Simulation summary

r²SCAN gives HfAuZn₂ [F4̄3m] an imaginary part of the interband dielectric function at 3 eV of 15 and an imaginary part of the interband dielectric function at 5 eV of 8.8.
r²SCAN predicts that FeAl [P4/mmm] has an imaginary part of the interband dielectric function at 3 eV of 11 and an imaginary part of the interband dielectric function at 5 eV of 9.0.
r²SCAN predicts that Ti₂WRh₉ [P4/mmm] has an imaginary part of the interband dielectric function at 0.5 eV of 29, an imaginary part of the interband dielectric function at 0.75 eV of 32, an imaginary part of the interband dielectric function at 1 eV of 53, an imaginary part of the interband dielectric function at 1.25 eV of 42, an imaginary part of the interband dielectric function at 1.5 eV of 48 and an imaginary part of the interband dielectric function at 2 eV of 46.
r²SCAN gives YPd₅Al₂ [I4/mmm] an imaginary part of the interband dielectric function at 0.5 eV of 41, an imaginary part of the interband dielectric function at 0.75 eV of 23, an imaginary part of the interband dielectric function at 1 eV of 23, an imaginary part of the interband dielectric function at 1.25 eV of 23, an imaginary part of the interband dielectric function at 1.5 eV of 31 and an imaginary part of the interband dielectric function at 2 eV of 15.
r²SCAN gives YPd2Zn2 [I4/mmm] an imaginary part of the interband dielectric function at 3 eV of 8.2 and an imaginary part of the interband dielectric function at 5 eV of 5.6.
r²SCAN predicts that ScZrCoRu [F4̄3m] has an imaginary part of the interband dielectric function at 3 eV of 20 and an imaginary part of the interband dielectric function at 5 eV of 14.
r²SCAN predicts that ZrPdAl [Cmcm] has an imaginary part of the interband dielectric function at 0.5 eV of 55, an imaginary part of the interband dielectric function at 0.75 eV of 41, an imaginary part of the interband dielectric function at 1 eV of 28, an imaginary part of the interband dielectric function at 1.25 eV of 29, an imaginary part of the interband dielectric function at 1.5 eV of 26 and an imaginary part of the interband dielectric function at 2 eV of 16.
r²SCAN predicts that Ti₂CuAs₃ [P4̄m2] has an imaginary part of the interband dielectric function at 3 eV of 24 and an imaginary part of the interband dielectric function at 5 eV of 9.6.
r²SCAN predicts that PdCu₂ [C2/m] has an imaginary part of the interband dielectric function at 3 eV of 10 and an imaginary part of the interband dielectric function at 5 eV of 5.8.
r2SCAN+rVV10 gives La₆Sn₂NF [Fm3̄m] an imaginary part of the interband dielectric function at 0.5 eV of 35, an imaginary part of the interband dielectric function at 0.75 eV of 22, an imaginary part of the interband dielectric function at 1 eV of 13, an imaginary part of the interband dielectric function at 1.25 eV of 18, an imaginary part of the interband dielectric function at 1.5 eV of 15 and an imaginary part of the interband dielectric function at 2 eV of 15.
r2SCAN+rVV10 gives AuGe2S2 [C2/m] an imaginary part of the interband dielectric function at 0.5 eV of 9.4, an imaginary part of the interband dielectric function at 0.75 eV of 11, an imaginary part of the interband dielectric function at 1 eV of 8.4, an imaginary part of the interband dielectric function at 1.25 eV of 5.0, an imaginary part of the interband dielectric function at 1.5 eV of 6.7 and an imaginary part of the interband dielectric function at 2 eV of 9.8.
r²SCAN gives Sr₂Au₄InAl₃ [P4̄m2] an imaginary part of the interband dielectric function at 3 eV of 5.1 and an imaginary part of the interband dielectric function at 5 eV of 5.3.